Calculated properties

According to DFT (r2SCAN), Ni8Sn2Sb (space group Immm) has a minimum Ni–Ni interatomic distance of 2.52 Å, a shortest Ni–Sb distance of 2.52 Å and a shortest Ni–Sn distance of 2.53 Å.
According to DFT (r2SCAN), F6 Ru1 Tl2 (space group C2/m) has a shortest Ru–F distance of 1.89 Å and a shortest Tl–F distance of 2.94 Å.
According to r²SCAN+rVV10, Rb6H4Se (space group Cmcm) has a shortest Rb–H distance of 2.83 Å and a shortest Rb–Se distance of 3.29 Å.
At the DFT (r2SCAN) level, C1 P1 Y3 (space group Cmcm) shows a shortest Y–C distance of 2.48 Å and a shortest Y–P distance of 2.84 Å.
According to DFT (r2SCAN), Ho12 In1 Pt7 (space group I4/mcm) has a shortest Ho–Pt distance of 2.75 Å and a shortest Ho–In distance of 3.28 Å.
At the DFT (r2SCAN) level, Pd1 S8 Ti4 (space group F-43m) shows a shortest Pd–S distance of 2.31 Å and a shortest Ti–S distance of 2.43 Å.
At the DFT (r2SCAN) level, Ta2Ni9Ga (space group P4/mmm) shows a shortest Ta–Ni distance of 2.51 Å, a shortest Ni–Ga distance of 2.52 Å and a minimum Ni–Ni interatomic distance of 2.52 Å.
At the DFT (r2SCAN) level, Au4 Sb1 Y1 (space group F-43m) shows a minimum Au–Au interatomic distance of 2.80 Å, a shortest Au–Sb distance of 3.29 Å and a shortest Y–Au distance of 3.29 Å.
According to DFT (r2SCAN), Bi2 Pd1 Pt2 (space group R-3m) has a shortest Pt–Bi distance of 2.74 Å and a shortest Pd–Pt distance of 2.84 Å.
At the DFT (r2SCAN) level, F5 K3 O2 U1 (space group I4<sub>1</sub>/a) shows a shortest U–O distance of 1.82 Å, a shortest U–F distance of 2.25 Å and a shortest K–F distance of 2.54 Å.
According to r²SCAN+U, F6 Mg1 O2 V2 (space group P1) has a shortest V–O distance of 1.62 Å, a shortest V–F distance of 1.83 Å and a shortest Mg–F distance of 1.96 Å.
At the DFT (r2SCAN) level, Sc8CSe3S4 (space group R-3m) shows a shortest Sc–C distance of 2.36 Å, a shortest Sc–S distance of 2.54 Å and a shortest Sc–Se distance of 2.70 Å.
At the r²SCAN+rVV10 level, Cl4 I3 Nb3 S1 (space group P3m1) shows a shortest Nb–S distance of 2.39 Å, a shortest Nb–Cl distance of 2.43 Å and a shortest Nb–I distance of 2.86 Å.
At the DFT (r2SCAN) level, B5 La2 Ru3 (space group C2) shows a minimum B–B interatomic distance of 1.69 Å, a shortest Ru–B distance of 1.96 Å and a shortest La–B distance of 2.71 Å.
At the DFT (r2SCAN) level, Ge1 S4 Se4 V4 (space group F-43m) shows a shortest V–S distance of 2.31 Å and a shortest Ge–Se distance of 2.39 Å.
According to DFT (r2SCAN), Au1 Ga4 La5 (space group P4/mmm) has a shortest La–Ga distance of 3.25 Å and a shortest La–Au distance of 3.28 Å.
According to DFT (r2SCAN), La1 Pd4 Zn1 (space group Cmmm) has a shortest Pd–Zn distance of 2.59 Å and a shortest La–Pd distance of 2.96 Å.
At the DFT (r2SCAN) level, Mg1 Mn1 S4 Zr1 (space group Imma) shows a shortest Mg–S distance of 2.42 Å, a shortest Mn–S distance of 2.55 Å and a shortest Zr–S distance of 2.56 Å.
At the DFT (r2SCAN) level, MoMnB2 (space group Amm2) shows a minimum B–B interatomic distance of 1.82 Å, a shortest Mn–B distance of 2.26 Å and a shortest Mo–B distance of 2.28 Å.
According to DFT (r2SCAN), TaRuPt2 (space group I4/mmm) has a minimum Pt–Pt interatomic distance of 2.74 Å and a shortest Ta–Ru distance of 2.74 Å.
According to DFT (r2SCAN), As3 Ca1 Rh6 Si1 (space group P-6m2) has a shortest Rh–As distance of 2.44 Å, a shortest Rh–Si distance of 2.47 Å and a shortest Ca–As distance of 3.00 Å.
At the DFT (r2SCAN) level, B1 Co3 Sn1 (space group Pm-3m) shows a shortest Co–B distance of 1.93 Å and a shortest Co–Sn distance of 2.73 Å.
At the DFT (r2SCAN) level, Ag1 Al3 Ta2 (space group P6<sub>3</sub>/mmc) shows a minimum Al–Al interatomic distance of 2.50 Å, a shortest Ag–Al distance of 2.56 Å and a minimum Ta–Ta interatomic distance of 2.92 Å.
According to DFT (r2SCAN), Ti6 V1 Zn5 (space group Cmmm) has a shortest Ti–Zn distance of 2.65 Å and a shortest Ti–V distance of 2.70 Å.